Computed values

r2SCAN+rVV10 run on bare TiN(100) slab, reaction HfCl4 → HfCl4* (between the inhibitors) at a full inhibitor layer of ethanol (bound by EtOH → C2H5O* + ½ H2; 6.7 per nm²), less one molecule per cell,, 1.78 nm² cell (remark: not checked against measurements) finished: ΔE_rxn (separated reactants → adsorbed products) = -1.81 eV
r2SCAN run on sulfur solute at the Σ9 (221)[1-10] coincidence-site-lattice symmetric tilt boundary in bcc molybdenum, one solute atom per 0.89 nm² (remark: not checked against measurements) finished: solute energy at the fracture surface, left in place after cleavage, relative to substitutional solution in bulk Mo (negative = segregates) = -4.53 eV
PBEsol run on zinc-blende carborundum, chlorine interstitial defect, in the lowest form on its migration path (remark: a rival form or path lies close; not checked against measurements) finished: lowest principal elastic dipole moment at charge +1 and E_F = E_v (positive sign: defect expands the lattice) = 9.7 eV, middle of the three eigenvalues of the elastic dipole P, charge state q = +1, Fermi level pinned at the VBM, P > 0 for expansion = 13.1 eV, maximum eigenvalue of the elastic dipole tensor P_ij for q = +1 and E_F = E_VBM (positive = expansive) = 48.1 eV
RPBE run on single adsorbed W atom on W(110) surface-alloyed with Pb to 25% of the top layer (remark: not checked against measurements; the adatom is metastable, as it's lower once it enters or rearranges the surface; it may sink or react before it hops; the added element's arrangement is assumed) finished: ΔE_hop, easy direction = 2.088 eV, adatom–substrate atom exchange barrier = 1.507 eV
ωB97M-V//ωB97X-D3(BJ) run on gaseous Ta(NtBu)Br3, name: tribromo(tert-butylimido)tantalum (remark: not checked against measurements) finished: ionisation energy (vertical) = 9.46 eV, adiabatic ionization energy = 9.01 eV, vertical electron affinity = 1.14 eV, EA (adiabatic) = 1.49 eV, anion vertical electron detachment energy (VEDE) = 1.96 eV
r2SCAN run on cubic copper (Cu) in Fm-3m, no. 225, unsupported (100) film with a thickness of 5.01 nm, made, 28 atomic layers, 300 K, current along [011], by projection on atomic spheres finished: fraction of the ballistic conductance carried by layer 1 from the top = 3.3 %, fraction of the ballistic conductance carried by layer 2 from the top = 3.5 %, fraction of the ballistic conductance carried by layer 3 from the top = 3.6 %, fraction of the ballistic conductance carried by layer 4 from the top = 3.7 %, fraction of the ballistic conductance carried by layer 5 from the top = 3.6 %, fraction of the ballistic conductance carried by layer 6 from the top = 3.6 %
PBEsol run on B-doped wurtzite AlN with B on 16.7% of cation sites, (0001) film at 0% biaxial strain, one quasi-random Al40B8N48 cell, uniform polarization reversal through the layered hexagonal structure (remark: the same calculation in r2SCAN+rVV10 missed its lab check; real films switch at far lower fields) finished: theoretical intrinsic coercivity from the steepest slope of the polarization-reversal path, forward = 36.2 MV/cm, intrinsic coercive field from the maximum slope of the switching path, backward = 36.3 MV/cm
r2SCAN run on wurtzite AlN co-doped with Zn (4.17% of cation sites) and Hf (4.17% of cation sites), stress-free, one quasi-random Al44Zn2Hf2N48 cell finished: static dielectric constant in the c-plane, strain-clamped = 8.14, c-axis static dielectric constant, strain-clamped = 9.86
r2SCAN run on a-In–Ga–Zn–O with cation ratio In:Ga:Zn = 1:1:4, O atom (bonded to 1 Ga and 3 Zn; 3.16 Å from the defect) at an O vacancy (charge +2; the missing O was bonded to 2 Ga and 1 Zn; nearest metals Zn at 2.6 Å, Ga at 3.0 Å, Zn at 3.1 Å, Ga at 3.1 Å and In at 3.1 Å) (remark: such values missed their lab check; a learned potential made the glass; includes a lasting rearrangement of the glass) finished: ¹⁷O quadrupole coupling C_Q (eQV_zz/h) = -3.83 MHz, quadrupolar asymmetry parameter η_Q = 0.36
HSE06 on r2SCAN geometries run on a-In–Ga–Zn–O with cation ratio In:Ga:Zn = 5:1:6, Zn atom (neighbours O at 1.98, 1.99, 2.15 and 2.16 Å; H at 1.74 Å; nearest metal Zn at 2.60 Å; 1.74 Å from the defect) at interstitial H (charge -1; as H on metal; nearest metals Zn at 1.7 Å, Zn at 1.7 Å, Zn at 1.8 Å, In at 2.9 Å and Zn at 3.3 Å) (remark: such values missed their lab check; a learned potential made the glass; usually not the lowest form at this charge; includes a lasting rearrangement of the glass) finished: C_Q(⁶⁷Zn) = 14.5 MHz, quadrupolar asymmetry parameter η_Q = 0.70
PBEsol run on diffusion of the pair of substitutional As and a vacancy on Si sites along the Σ5 (310)[001] symmetric tilt grain boundary in diamond-cubic Si, charge 0 (remark: not checked against measurements) finished: energy change on moving the defect from bulk silicon to its segregation site (negative if trapped) = -0.83 eV
r2SCAN ΔSCF run on metal-insulator-metal stack (amorphous Al2O3, Mo(110) electrodes, O excess of 6.2 atoms/nm²), mean line of the regular Al atoms 3 to 5.5 Å from the metal in the amorphous Al2O3 in a stack (remark: one small model of the interface; the stack has a lower, rebuilt form; the oxide's binding energies are probably too high) finished: Al 2p binding energy relative to the Fermi level, calibrated to one measured line = 75.41 eV
binary-encounter-Bethe (BEB) theory on Hartree-Fock orbitals with an ωB97M-V threshold run on gaseous Ru(allyl)Br(CO)3, name: (allyl)bromotricarbonylruthenium (remark: not checked against measurements; Hartree-Fock's electronic state may differ from DFT's) finished: total electron-impact ionization cross section at 10 eV = 0.303 Å², total electron-impact ionization cross section at 12 eV = 1.45 Å², total electron-impact ionization cross section at 15 eV = 3.74 Å², total electron-impact ionization cross section at 20 eV = 7.79 Å², total electron-impact ionization cross section at 30 eV = 14.9 Å², total electron-impact ionization cross section at 50 eV = 21.2 Å²
PBEsol on HSE06 geometries run on La-doped HfO2/SiO2 on Si(001), Si dangling bond (backed by three Si) (charge 0; spin moment 1 μB; 0.7 Å into the Si from the Si/SiO2 interface at the channel's upper face; nearest its centre are Si at 0.0 Å, Si at 2.3 Å and Si at 2.3 Å) in a stack (remark: atoms' shifts narrowly missed their lab check; one small model of the interface) finished: initial-state contribution to the defect-induced Si 2p binding-energy shift of an atom 0.0 Å from the defect's center = 0.30 eV, defect-induced Si 2p core-level binding energy shift (initial-state approximation, mean of 2 atoms at 2.3 Å from the defect centre) = 0.10 eV, initial-state contribution to the defect-induced Si 2p binding-energy shift of an atom 2.4 Å from the defect's center = -0.04 eV, initial-state contribution to the defect-induced O 1s binding-energy shift of an atom 3.2 Å from the defect's center = -0.03 eV, defect-induced Si 2p core-level binding energy shift (initial-state approximation, mean of 2 atoms at 3.4 Å from the defect centre) = 0.04 eV, defect-induced O 1s core-level binding energy shift (initial-state approximation, mean of 2 atoms at 3.5 Å from the defect centre) = 0.00 eV
ωB97X-D3(BJ) run on gaseous InCl(OtBu), name: (tert-butoxo)chloroindium finished: In–Cl distance = 2.347 Å, In–O distance = 1.999 Å, bond angle ∠(Cl–In–O) = 113 deg
HSE06 run on rhombohedral IGZO (ZnInGaO4) in R3m, no. 160, rhodium-for-gallium substitution finished: shortest Rh–O bond length, q = -1 = 2.03 Å, rhodium displacement from the lattice site in the -1 charge state = 0.21 Å